DFT results

Within r²SCAN, Al₁₀Ru₂Sr [Cmcm] is found to have a Ru quadrupolar coupling constant C_Q (absolute value) of 39.8 MHz and a max. NQR freq. (Ru) of 11.1 MHz.